HfZrO4 (Pc), Ga on Hf's site next to W on Hf's site, polar orthorhombic phase, Hf and Zr in alternate (001) planes, charge -1, spin 1, about C1 symmetry, nucleus: W with 7 O at 1.99 to 2.30 Å, part of the defect and with the most spin by DD-PBE0 on HSE06 geometries (remark: transition-metal guests' couplings missed their lab check; the orbital term is left out, and may be large; the isotropic part lacks core polarization) => anisotropic ¹⁸³W hyperfine coupling constant b (A∥ = a + 2b) 9.75 MHz